substitutional Co on the Sc site at the Al3Sc(111)/Ti(0001) coincidence interface, solute coverage 1 atom per 0.87 nm², 1:4 coincidence cell, 0° rotation, Ti strained -1.6% and -1.6% by DFT-r2SCAN (remark: not checked against measurements; an idealized interface, with no sites tried inside the Ti) → segregation energy at the most stable site, relative to a substitutional site in bulk Al3Sc (negative = favorable segregation) -1.24 eV
interfacial Ti replacing Al in the CSL-matched Al3Sc(111)/AlN(000-1) interface with N-terminated wurtzite AlN, most open Al site, solute density 1/1.16 nm⁻², coincidence cell 4:13, twist 13.9°, ε(AlN) = 3.2%, 3.2% by DFT-r2SCAN (remark: not checked against measurements; an idealized interface, with no sites tried inside the AlN) → ΔE_seg from a substitutional site in bulk Al3Sc (negative = attractive) -0.74 eV
Cu substituted at Al sites of the Al3Sc(111)/graphene bilayer coincidence interface, one solute in every 0.87 nm², 3:16 surface cells coincident, 30° twist, graphene lattice strained by 1.8% and 1.8% by RPBE+D4 (remark: not checked against measurements; an idealized interface, with no sites tried inside the graphene) → segregation energy at the most stable site, relative to a substitutional site in bulk Al3Sc (negative = favorable segregation) 0.45 eV
Al-site Mo at the [001] symmetric tilt Σ5 (310) boundary in the L1₂ intermetallic Al3Sc, solute swapped for an Al atom 1.2 Å from the plane of the boundary, one per 1.06 nm² of boundary area by DFT-r2SCAN (remark: not checked against measurements) → ΔE_seg from a substitutional site in bulk Al3Sc (negative = attractive) -0.72 eV
Sc-site Ti at the commensurate Al3Sc(111)/TaN(0001) heterointerface, with TaN in the WC structure type and N-terminated, substitution at the most compressed Sc site, coverage one solute per 0.87 nm², 1 and 4 surface cells matched, relative rotation 0°, TaN strained -1.6% and -1.6% by DFT-r2SCAN (remark: not checked against measurements; an idealized interface, with no sites tried inside the TaN) → ΔE_seg from a substitutional site in bulk Al3Sc (negative = attractive) 0.14 eV